At the PET-OMat-S (machine-learned potential) level, monoclinic ZnRhCa2O6 (space group #12) shows a bulk modulus of 127 GPa.
At the PBEsol level, trigonal Ca2TeF2 (space group #164) shows a bulk modulus of 53 GPa.
At the r2SCAN level, monoclinic SnCdAg2STe3 (space group #9) shows a bulk modulus of 42 GPa.
According to WC, A15 AuV3 has a bulk modulus of 211 GPa.
According to PBEsol, hexagonal NiFeSi (space group #194) has a bulk modulus of 208 GPa.
According to r2SCAN, monoclinic GaCuMgTe3 (space group #8) (on the lattice of MgCuInTe3) has a bulk modulus of 34 GPa.
According to PBEsol, cubic AlIrZrBe (space group #216) has a bulk modulus of 176 GPa.
At the PET-OMAD-S (machine-learned potential) level, tetragonal Cu4PdCa5 (space group #123) shows a bulk modulus of 45 GPa.
According to MACE-MPA-0 (machine-learned potential), orthorhombic Zr4Ta3Hf (space group #65) has a bulk modulus of 93 GPa.
At the MACE-MPA-0 (machine-learned potential) level, tetragonal Cd4SrGe3 (space group #123) shows a bulk modulus of 44 GPa.
According to PET-OMat-S (machine-learned potential), tetragonal In2Ir2Rh4BC (space group #139) has a bulk modulus of 211 GPa.
According to PET-MAD-S 1.6 (machine-learned potential), GeSnSTe (space group P4/mmm) has a bulk modulus of 52 GPa.
According to PBEsol, orthorhombic AgPdCa (space group #74) has a bulk modulus of 88 GPa.
According to PET-OMat-S (machine-learned potential), monoclinic AuPd5 (space group #12) has a bulk modulus of 159 GPa.
At the EAM (force field) level, cubic MoTa2Ti (space group #225) shows a bulk modulus of 173 GPa.
According to PET-MAD-S 1.6+D3(BJ) (machine-learned potential), tetragonal YBaSe2Cl (space group #123) has a bulk modulus of 50 GPa.